Calculated properties

At the r2SCAN+rVV10//rev-vdW-DF2 level, cyclo[CH₂CH₂CH₂CH₂CHCH]_ads → cyclo[CH₂CH₂CH₂CHCHCH]_ads + H_ads at the iridium (100) surface (remark: the same calculation in rev-vdW-DF2 missed its lab check) shows a forward activation barrier from the adsorbed reactant of 0.20 eV and an ETS − E(gas-phase reactant) of -1.90 eV.
At the RPBE//rev-vdW-DF2 level, the reaction Ni(dmap)2* → Ni(CH3N(CH3)CH2C(CH3)O)(dmap)* + H* on Al-terminated NiAl(100) (dmap: 1-dimethylamino-2-propoxide) (remark: a bond is so stretched that an adsorbate may be little more than its pieces; the barrier may be too low, as DFT didn't follow the whole path) shows a forward activation barrier from the adsorbed reactant of 1.29 eV.
At the r2SCAN+rVV10//rev-vdW-DF2 level, (CH₃)₃CNH₂* → CH₃C(CH₂)(CH₃)NH₂* + H* on acac-precovered Rh(111) (1.9 acac/nm²) (1.57 nm² cell, acac: acetylacetonate) (remark: the same calculation in rev-vdW-DF2 missed its lab check on clean surfaces' barriers; the slab's lower magnetic state isn't used) shows a forward activation barrier from the adsorbed reactant of 0.62 eV.
At the RPBE//rev-vdW-DF2 level, the reaction MoHCp(CO)3* → MoHCp(CO)2* + CO* on Mo(110) precovered with 11.4 O per nm² (slab area 1.75 × 10⁻¹⁴ cm² per cell) (remark: a bond is so stretched that an adsorbate may be little more than its pieces; it may split as it lands; the layer has a lower arrangement that the search missed) shows a forward activation barrier from the adsorbed reactant of 0.47 eV.
According to optB88-vdW//rev-vdW-DF2, the reaction Ru(cymene)(tmm)* → Ru(tmm)* + cymene* on Ru(0001) precovered with 7.5 O per nm² (1.59 nm² cell, cymene: p-cymene, tmm: trimethylenemethane) (remark: the same calculation in rev-vdW-DF2 missed its lab check on clean surfaces' barriers; the path may rise further; only an estimate, as no saddle converged) has a forward activation barrier from the adsorbed reactant of 1.63 eV.
At the r2SCAN+rVV10//rev-vdW-DF2 level, the decomposition of SiH₂F₂* into SiH₂F* and F* over Ni/Si-terminated NiSi(010) (lattice constants ordered b < a < c) (remark: the same calculation in rev-vdW-DF2 missed its lab check) shows a forward activation barrier from the adsorbed reactant of 0.77 eV and an ETS − E(gas-phase reactant) of -0.29 eV.
According to RPBE//rev-vdW-DF2, the reaction CNH2* → NH2* + C* on Al-terminated D023-ZrAl3(110) has a forward activation barrier from the adsorbed reactant of 0.87 eV.
According to optB88-vdW//rev-vdW-DF2, the reaction Mo(C6H6)* → Mo(cyclo[CCHCHCHCHCH])* + H* on Mo/Si-terminated tetragonal MoSi2(110) (remark: the same calculation in rev-vdW-DF2 missed its lab check) has a forward activation barrier from the adsorbed reactant of 1.13 eV.
At the RPBE//rev-vdW-DF2 level, the splitting of surface-bound COOH into surface-bound CO₂ and one hydrogen adatom on the silicon/titanium-terminated (131) face of C54 TiSi₂ (a-axis shortest, c-axis longest) shows a forward activation barrier from the adsorbed reactant of 0.45 eV.
At the r2SCAN+rVV10//rev-vdW-DF2 level, the reaction cyclo[CH(SiH3)CHCHCHCH]* → cyclo[CH(SiH2)CHCHCHCH]* + H* on Si/Ti-terminated Ti5Si3(0001) (remark: the same calculation in rev-vdW-DF2 missed its lab check; run without spin, with rev-vdW-DF2's change with spin added; the program warned about an electronic state; it probably has a faster way to split) shows a forward activation barrier from the adsorbed reactant of 0.40 eV and an ETS − E(gas-phase reactant) of -2.44 eV.
According to optB88-vdW//rev-vdW-DF2, the reaction Rh(Cp)* → Rh(cyclo[CCHCHCHCH])* + H* on Al/Rh-terminated RhAl(110) precovered with 4.9 AlCl per nm² (slab area 1.01 × 10⁻¹⁴ cm² per cell) (remark: the same calculation in rev-vdW-DF2 missed its lab check on clean surfaces' barriers; an adsorbed state may be short-lived) has a forward activation barrier from the adsorbed reactant of 1.63 eV and a reverse reaction barrier with respect to separately adsorbed products of 0.61 eV.
According to RPBE//rev-vdW-DF2, the reaction Ru(Me-amd)2* → Ru(Me-amd)* + Me-amd* on Al/Ru-terminated RuAl(110) (Me-amd: N,N'-dimethylacetamidinate) (remark: the barrier may be far too high, as the path may not begin at the reactant's lowest pose) has a forward activation barrier from the adsorbed reactant of 1.69 eV.
At the r2SCAN+rVV10//rev-vdW-DF2 level, the SiH₂Cl–H bond-breaking step SiH₃Cl* → SiH₂Cl* + H* on Si-terminated NiSi₂(111) with 5.2 CH₂CHCH₂ nm⁻² preadsorbed (slab area 1.15 × 10⁻¹⁴ cm² per cell) (remark: the same calculation in rev-vdW-DF2 missed its lab check on clean surfaces' barriers; the surface itself rearranges; the layer has a lower arrangement that the search missed; the layer rearranges into a higher form than its reference, and a lower one may exist; the search may have missed a lower arrangement of the layer) shows a forward activation barrier from the adsorbed reactant of 1.25 eV and a reverse reaction barrier with respect to separately adsorbed products of 2.25 eV.
According to r2SCAN+rVV10//rev-vdW-DF2, Si₃H₈* scission to SiH₃SiHSiH₃* + H* over Ni-terminated δ-phase Ni₂Si (100) (lattice axes b < a < c) carrying 2.9 preadsorbed PF₃ per nm² (slab area 1.05 × 10⁻¹⁴ cm² per cell) (remark: the same calculation in rev-vdW-DF2 missed its lab check on clean surfaces' barriers; the layer rearranges into a higher form than its reference, and a lower one may exist; an adsorbate has partly split; it may split as it lands) has a forward activation barrier from the adsorbed reactant of 0.07 eV.
According to r2SCAN+rVV10//rev-vdW-DF2, the reaction Al(N(CH3)2)I* → AlI* + N(CH3)2* on Al/Cu-terminated θ-CuAl2(101) (remark: the same calculation in rev-vdW-DF2 missed its lab check) has a forward activation barrier from the adsorbed reactant of 0.83 eV.
At the RPBE//rev-vdW-DF2 level, the surface reaction Ti(C₆H₆)₂(NH₃)_ads → Ti(C₆H₆)₂_ads + NH₃_ads at the N/Ti-terminated (100) surface of TiN (remark: the top lies below the separated reactants or products) shows a forward activation barrier from the adsorbed reactant of -0.04 eV.